compound  system  functional  remark  result
amorphous InGaZnO4  In atom (bonded to 4 O; to 5 O without the defect; 2.97 Å from the defect) at interstitial H (charge +1; as a hydroxyl; nearest metals Zn at 2.2 Å, Zn at 2.4 Å, Zn at 2.7 Å, In at 2.7 Å and In at 2.9 Å)  HSE06 on r2SCAN geometries  such values missed their lab check, which had only other elements; a learned potential made the glass; the sign means little, as η is near 1  quadrupole coupling C_Q of ¹¹⁵In 53 MHz
amorphous oxide of In and Ga in the atomic ratio 1:2  In atom (bonded to 5 O; 2.63 Å from the defect) at interstitial H (charge -1; as a hydroxyl; nearest metals In at 2.6 Å, In at 2.7 Å, Ga at 2.9 Å, Ga at 3.0 Å and Ga at 3.2 Å)  HSE06 on r2SCAN geometries  such values missed their lab check, which had only other elements; a learned potential made the glass; metals trap two of the electrons, and in HSE06 such forms are almost never as stable as charge +1; includes a lasting rearrangement of the glass; the sign means little, as η is near 1  quadrupole coupling C_Q of ¹¹⁵In 327 MHz
amorphous In-Ga-Zn oxide (In:Ga:Zn = 4:1:1)  In atom (bonded to 6 O; to 5 O without the defect; 3.80 Å from the defect) at interstitial H (charge +1; as a hydroxyl; nearest metals Zn at 2.4 Å, In at 2.5 Å, In at 2.6 Å, In at 2.7 Å and In at 2.7 Å)  r2SCAN meta-GGA  such values missed their lab check, which had only other elements; a learned potential made the glass  quadrupole coupling C_Q of ¹¹⁵In 279 MHz; field-gradient asymmetry η 0.49
In-Ga-Zn oxide (amorphous, 4:2:3 metal atomic ratio)  In atom (bonded to 5 O and 1 H; to 5 O without the defect; 1.87 Å from the defect) at an O vacancy holding one H (charge -1; as H on metal; the missing O was bonded to 2 In and 1 Ga; nearest metals In at 1.9 Å, In at 2.1 Å, Ga at 2.9 Å, In at 3.1 Å and Ga at 3.2 Å)  r2SCAN meta-GGA  such values missed their lab check, which had only other elements; a learned potential made the glass; it may ionize in a larger cell; metals trap two of the electrons, and in HSE06 such forms are almost never as stable as charge +1; includes a lasting rearrangement of the glass  quadrupole coupling C_Q of ¹¹⁵In 69 MHz; field-gradient asymmetry η 0.43
In-Ga-Zn oxide (amorphous, 2:1:1 metal atomic ratio)  In atom (bonded to 5 O; 3.75 Å from the defect) at interstitial H (charge -1; as H on metal; nearest metals Zn at 1.6 Å, Ga at 1.8 Å, In at 3.0 Å, In at 3.2 Å and Zn at 3.3 Å)  HSE06 on r2SCAN geometries  such values missed their lab check, which had only other elements; a learned potential made the glass; usually not the lowest form at this charge  quadrupole coupling C_Q of ¹¹⁵In -228 MHz
amorphous In-Ga-Zn oxide (In:Ga:Zn = 3:1:2)  In atom (with a share of the trapped electrons; neighbours O at 2.12, 2.14, 2.30 and 2.37 Å; nearest metal In at 2.87 Å; 1.69 Å from the defect) at an O vacancy holding one H (charge -1; as H on metal; the missing O was bonded to 2 In and 2 Zn; nearest metals In at 1.3 Å, In at 1.7 Å, In at 2.8 Å, Zn at 3.8 Å and Ga at 3.8 Å)  r2SCAN meta-GGA  such values missed their lab check, which had only other elements; a learned potential made the glass; metals trap two of the electrons, and in HSE06 such forms are almost never as stable as charge +1  quadrupole coupling C_Q of ¹¹⁵In 373 MHz; field-gradient asymmetry η 0.47
amorphous In-Zn oxide (In:Zn = 1:3)  In atom (bonded to 6 O at 2.08 to 2.33 Å), defect-free, quenched sample 3  LAK on r2SCAN geometries  such values missed their lab check, which had only other elements; a learned potential made the glass  quadrupole coupling C_Q of ¹¹⁵In 178 MHz
amorphous In2O3  In atom (bonded to 5 O and 1 H; to 6 O without the defect; 2.17 Å from the defect) at an O vacancy holding one H (charge +1; as H on metal; the missing O was bonded to 4 In; nearest metals In at 2.2 Å, In at 2.2 Å, In at 2.4 Å, In at 2.6 Å and In at 3.6 Å)  r2SCAN meta-GGA  such values missed their lab check, which had only other elements; a learned potential made the glass; includes a lasting rearrangement of the glass  quadrupole coupling C_Q of ¹¹⁵In 251 MHz; field-gradient asymmetry η 0.56
In-Ga-Zn oxide (amorphous, 5:1:3 metal atomic ratio)  In atom (bonded to 6 O at 2.08 to 2.40 Å), defect-free, melt-quenched sample 3  r2SCAN meta-GGA  such values missed their lab check, which had only other elements; a learned potential made the glass  quadrupole coupling C_Q of ¹¹⁵In -272 MHz; field-gradient asymmetry η 0.44
amorphous oxide of In and Ga in the atomic ratio 3:1  In atom (bonded to 6 O at 2.02 to 2.36 Å), defect-free, melt-quenched sample 1  LAK on r2SCAN geometries  such values missed their lab check, which had only other elements; a learned potential made the glass; the sign means little, as η is near 1  quadrupole coupling C_Q of ¹¹⁵In 246 MHz
In-Ga-Zn oxide (amorphous, 5:1:6 metal atomic ratio)  In atom (bonded to 6 O; to 5 O without the defect; 3.48 Å from the defect) at interstitial H (charge +1; as a hydroxyl; nearest metals Zn at 2.5 Å, In at 2.6 Å, In at 2.7 Å, In at 3.1 Å and Ga at 3.2 Å)  r2SCAN meta-GGA  such values missed their lab check, which had only other elements; a learned potential made the glass  quadrupole coupling C_Q of ¹¹⁵In -306 MHz; field-gradient asymmetry η 0.48